Ba2Eu2InGa3Al4 (space group #107) by DFT-HSE06 => cell volume per atom 27.2 Å³/atom
Pb5S3Se2 (space group #166), uniaxial ε_[0001] = -4.5%, ε_⊥ = 0 by BEEF-vdW => theoretical band gap E_g 0.27 eV
PbGe (space group #25), with the lattice vectors of SnGe by DFT-HSE06 => theoretical band gap E_g 0.00 eV
RbKBaSrCl6 (space group #146) by DFT-PBEsol => ΔH_f -2.33 eV per atom
CdZnSeTe (space group #160) by mBEEF => theoretical band gap E_g 0.54 eV
Li3H3I2ClBr3 (space group #8) by DFT-PBEsol => static dielectric constant κ 6.2
Ta2PtPd (space group #65), under biaxial strain of +1.5% in the (001) plane by BLYP => mean density of states in a window of roughly ±0.2 eV centred on E_F 0.741 states/eV per atom, average Fermi velocity 4.917 10⁵ m/s, half-trace of the in-plane stress tensor (compression negative) 5.712 GPa
CrV2ScN (space group #123) by DFT-r2SCAN (remark: doubtful: the cells may be in different spin or electronic states, so their differences needn't come from the stated change) => cell volume per atom 12.7 Å³/atom
NbMo3 (space group #131) by DFT-HSE06 => ΔH_f 0.10 eV per atom
Sc2InGaO6 (space group #164), pressure: 6 GPa by QSGW => theoretical E_g^dir 5.183 eV
SnSi4C5 (space group #82) by DFT-PBEsol => polycrystalline shear wave velocity 6.106 km s⁻¹, Debye temperature (elastic) 893.9 K
BaRuAs (space group #129), under biaxial strain of +2% in the (001) plane by DFT-HSE06 => mean density of states in a window of roughly ±0.2 eV centred on E_F 0.522 states/eV per atom, strain-induced change in total energy 10.05 meV per atom, half-trace of the in-plane stress tensor (compression negative) 2.707 GPa
CrMn2Pt (space group #123) by optB88-vdW (remark: doubtful) => ΔH_f -0.17 eV per atom
LiNaNb2Se6 (space group #25) by DFT-PBEsol => mean density of states in a window of roughly ±0.2 eV centred on E_F 0.168 states/eV per atom
B4 MgSe, under biaxial strain of -2.4% in the (10-10) plane by DFT-PBEsol => cell volume per atom 25.6 Å³/atom
YHfZn4 (space group P4/mmm) by r2SCAN+SOC => cell volume per atom 17.6 Å³/atom
Ga3NPSb (space group #156), pressure: 8 GPa by mBEEF (remark: doubtful) => mean density of states in a window of roughly ±0.2 eV centred on E_F 0.145 states/eV per atom
NiRuAl2 (space group I-4m2) by DFT-PBEsol (remark: doubtful: the cell is unstable against strain in DFT) => C11 163.9 GPa, C12 278.8 GPa, C13 128.3 GPa, C33 281.2 GPa, C44 76.78 GPa
D022 NbGa3 by DFT-PBEsol => mean density of states in a window of roughly ±0.4 eV centred on E_F 0.195 states/eV per atom, largest normal-mode wavenumber at the simulation cell's Brillouin-zone center 270.6 cm^-1
CdTe (space group P42/mnm) by DFT-HSE06 => theoretical E_g^dir 1.634 eV; vs expt.: CdTe (F-43m): band gap 1.56 eV (0 K)
TiV5 (space group #12) by DFT-HSE06 (remark: doubtful: it relaxed to a cell whose proportions differ from the given one's by over 8%) => lowest zone-centre optic mode frequency (negative when imaginary) 105.8 cm^-1
VRu2Si (space group Fm-3m) by WC (remark: not the ground state) => total magnetic moment per atom 0.22 μB per atom
CsBaBr3 (space group #62), with the lattice vectors of CsPbBr3 by DFT-HSE06 (remark: without LO-TO splitting) => highest optical phonon frequency at Γ 159 cm^-1
La2Pt4ZnAg3 (space group #21), under biaxial strain of +2% in the (100) plane by optB86b-vdW => mean density of states in a window of roughly ±0.2 eV centred on E_F 0.360 states/eV per atom